Calculated properties

diamond cubic Si [Fd-3m], Pt on Si's site next to S on Si's site, charge -1, spin 1/2, about Cs symmetry, nucleus: Si with 1 S at 2.20 Å and 3 Si at 2.32 to 2.39 Å, 3.73 Å from the atom with the most spin, mean of 2 alike
functional: HSE
remark: this charge is never the stable one; the isotropic part lacks core polarization
isotropic ²⁹Si hyperfine coupling a: -12.4 MHz
axial ²⁹Si hyperfine coupling b (A∥ = a + 2b): -1.21 MHz

4H-SiC [P63mc], Mg on Si's site next to N on C's site, 4H polytype, charge 0, spin 1/2, on the hexagonal site of C and the quasi-cubic site of Si, about C1 symmetry, nucleus: Si with 4 C at 1.85 to 1.88 Å, 1.85 Å from the atom with the most spin, mean of 2 alike
functional: PBEsol on HSE06 geometries
remark: the isotropic part lacks core polarization
isotropic ²⁹Si hyperfine coupling a: 15.7 MHz
axial ²⁹Si hyperfine coupling b (A∥ = a + 2b): -0.54 MHz

beta-Si3N4 [P63/m], Ir on Si's site, charge -2, spin 1/2, about C1 symmetry, nucleus: Si with 4 N at 1.66 to 1.78 Å, 2.78 Å from the atom with the most spin
functional: r²SCAN on HSE06 geometries
remark: the ground state is unsure; the isotropic part lacks core polarization
isotropic ²⁹Si hyperfine coupling a: 8.90 MHz
axial ²⁹Si hyperfine coupling b (A∥ = a + 2b): -1.83 MHz

zincblende SiGe, substitutional Nb on the Si site, an ordered alloy, charge -1, spin 1, about Td symmetry, nucleus: Si with 4 Ge at 2.38 to 2.40 Å, 3.96 Å from the atom with the most spin, mean of 12 alike
functional: HSE
remark: the isotropic part lacks core polarization
isotropic ²⁹Si hyperfine coupling a: -20.9 MHz
axial ²⁹Si hyperfine coupling b (A∥ = a + 2b): -0.71 MHz